compound & case & functional & remark & quadrupole coupling C_Q of ¹⁷O [MHz] \\
\hline
low-density a-InGaZnO4 (ρ = 5.53 g/cm³) & O atom (bonded to 1 In, 1 Ga and 1 Zn at 1.82 to 2.10 Å), quenched structure 2, no defects & r²SCAN with semicore states & such values missed their lab check; a learned potential made the glass; the sign means little, as η is near 1 & 4.95 \\